First-principles data

DFT-HSE06 gives Ca2InNi2 intermetallic (space group #71) a volume per atom of 21.2 Å³ per atom. PET-MAD-S 1.6 (machine-learned potential) predicts that ZrTiGe2Si2 (space group #22) has a softest optical mode frequency at q = 0 (negative if unstable) of 97.77 cm^-1. BLYP+D3 predicts that the mercury oxide HgO (space group #154) has a computed min. direct gap of 0.679 eV. PET-MAD-S 1.6+D3(BJ) (machine-learned potential) predicts that Ag2Ba2SeTeF2 (space group #99) has a formation enthalpy of -2.28 eV atom⁻¹. PET-MAD-S 1.6 (machine-learned potential) gives the molybdenum carbide Mo3C2 (space group #12) a volume per atom of 11.5 Å³ per atom. PET-MAD-S 1.6 (machine-learned potential) gives PbGe2F6 (space group #12) a shear modulus (VRH average) of 12.43 GPa, an E_Hill of 32.68 GPa, an isotropic Poisson ratio (VRH) of 0.315, a polycrystalline longitudinal sound velocity of 3.023 km s⁻¹, a transverse wave speed cT in a polycrystalline solid of 1.572 km s⁻¹ and an elastic Debye temperature θD of 203.3 K. TM predicts that CsRbLa2O4 (space group P-6m2) (+3% biaxial strain in the (0001) plane) has a computed Eg of 3.00 eV. DFT-PBEsol predicts that the indium bismuth antimonide In4BiSb3 (space group #215) (uniaxial strain ε = +2.4% along [001]) (remark: without LO-TO splitting) has a highest Γ-point phonon frequency of 166 cm^-1. r2SCAN+SOC gives YHfAu4 intermetallic (space group #123) an electronic DOS in a window of about ±0.2 eV centered on the Fermi energy of 0.263 states/eV per atom. DFT (LDA) gives GaAlS3 (space group R32) a computed Eg of 1.27 eV. r2SCAN+rVV10 gives Ta2CoAl3 intermetallic (space group #166) an electronic DOS in a window of about ±0.2 eV centered on the Fermi energy of 0.751 states/eV per atom. N12 predicts that AuAg2Sn intermetallic (space group #123) has a softest optical mode frequency at q = 0 (negative if unstable) of 73.90 cm^-1. DFT-r2SCAN gives MnAu2 (space group Immm) a formation enthalpy of -0.31 eV atom⁻¹. DFT-r2SCAN predicts that Cd3Pt4Ag intermetallic (space group #139) has an electronic DOS in a window of about ±0.2 eV centered on the Fermi energy of 0.286 states/eV per atom. M06-SX gives the potassium rubidium aluminum oxide KRbAl2O4 (space group #82) a computed Eg of 6.07 eV. DFT-HSE06 predicts that Ba4NiZn intermetallic (space group #123) has a computed Eg of 0.00 eV. DFT-r2SCAN gives As2Sb2S3Se3 (space group R3m) (remark: doubtful: it includes the strain energy of another functional's geometry) a formation enthalpy of -0.13 eV atom⁻¹. DFT (LDA) gives the tin germanide SnGe4 (space group #160) (external pressure of 1.5 GPa) a volume per atom of 23.5 Å³ per atom. N12 predicts that CaB2Te4 (space group #66) (remark: doubtful: the gap is so narrow that the bands may be crossed or inverted) has a computed Eg of 0.11 eV. DFT-HSE06 predicts that NaBC (space group #194) has a computed Eg of 1.69 eV. DFT-r2SCAN predicts that the strontium calcium selenide SrCaSe6 (space group #81) has a formation enthalpy of -1.07 eV atom⁻¹. PET-MAD-S 1.6 (machine-learned potential) gives K2AsF5 (space group #107) a volume per atom of 16.7 Å³ per atom. r2SCAN+rVV10 gives Sc3NiCu2 intermetallic (space group #65) ((001) in-plane biaxial strain of -3%) a computed Eg of 0.00 eV. DFT-HSE06 gives the rubidium platinum selenide Rb2Pt3Se4 (space group #69) an electron band mass of 0.64 m0. DFT-PBEsol predicts that the strontium gallium tantalum oxide SrGaTaO5 (space group #15) has a volume per atom of 13.6 Å³ per atom. DFT-r2SCAN gives AlB2-type TaB2 (space group #191) a basal-plane resistivity due to electron-phonon scattering at 300 K of 12.08 μΩ·cm, a phonon-limited resistivity along the c axis at 300 K of 11.90 μΩ·cm, an EPC constant λ of 1.130 and a 300 K electron mean free path of 5.511 nm. As measured, it has a resistivity of 14 μΩ cm (298 K, probably sintered sample) and a resistivity of 33 μΩ cm (298 K). DFT-HSE06 gives ZnBaAsH (space group #156) a volume per atom of 20.7 Å³ per atom. DFT-HSE06 predicts that Ru2CuAl intermetallic (space group #225) has a formation enthalpy of -0.07 eV atom⁻¹. PBEsol+SOC gives NiCo2Cd3 intermetallic (space group #123) a net magnetic moment μ of 0.30 Bohr magnetons per atom. DFT-r2SCAN gives SnCu4GeS6 (space group #8) ((100) in-plane biaxial strain of +3%) (remark: without LO-TO splitting) a highest Γ-point phonon frequency of 349 cm^-1. r2SCAN+D3(BJ) predicts that the indium gallium aluminum nitride InGaAl2N4 (space group #111) (external pressure of 5 GPa) has a computed Eg of 2.58 eV. PET-OMAD-S (machine-learned potential) predicts that AlGeSb (space group R-3m) has a volume per atom of 27.6 Å³ per atom.